Relaxed structures from a DFT study of the aqueous cleavage of the Si-H bond of Si(SiH3)2(OH)-H (a cluster model of silicon) by acid hydrolysis with H3O⁺; 3 further explicit waters

They can include metastable forms and fragments. Learned potentials proposed many of the starting structures.

The reactants' complex (17 H, 5 O and 3 Si atoms, charge +1, singlet), relaxed in B3LYP-D4 in a continuum of water:
25
pbc="F F F"
O 0.58 0.336 -1.266
Si 1.833 -0.512 -0.526
Si 1.795 -0.101 1.791
Si 1.493 -2.78 -1.026
H 3.133 -0.053 -1.09
O -2.385 2.206 -0.022
O -1.935 -0.164 -0.841
O 0.239 2.92 -0.559
O -2.102 -1.845 1.105
H -0.948 -0.069 -1.057
H 2.954 -0.752 2.457
H 0.541 -0.645 2.38
H 1.842 1.361 2.065
H 1.488 -3.008 -2.496
H 2.588 -3.581 -0.417
H 0.195 -3.238 -0.467
H -1.5 2.605 -0.201
H -3.016 2.714 -0.556
H -2.91 -1.729 1.631
H -2.015 -0.819 -0.058
H -2.21 0.776 -0.508
H 0.765 3.164 0.221
H 0.525 1.311 -1.073
H 0.424 3.609 -1.217
H -1.372 -1.707 1.731

The products' complex (17 H, 5 O and 3 Si atoms, charge +1, singlet), relaxed in B3LYP-D4 in a continuum of water:
25
pbc="F F F"
O 0.523 1.564 0.015
Si 0.765 0.351 1.141
Si 1.738 1.255 3.089
Si 2.018 -1.293 0.026
H -2.554 1.203 -0.572
O -1.183 -1.265 -2.573
O -0.688 -0.382 1.526
O -0.194 1.038 -2.561
O -2.115 -1.814 -0.315
H 0.191 2.43 0.301
H 1.96 0.177 4.088
H 3.042 1.884 2.755
H 0.84 2.284 3.678
H 2.332 -2.396 0.97
H 3.29 -0.699 -0.462
H 1.262 -1.841 -1.128
H -0.472 -1.91 -2.743
H -0.744 -0.305 -2.566
H -1.578 -1.48 -1.618
H -1.647 -1.29 0.382
H -1.278 0.031 2.178
H 0.093 1.271 -1.642
H 0.607 1.085 -3.107
H -3.05 -1.56 -0.252
H -3.158 1.662 -0.612
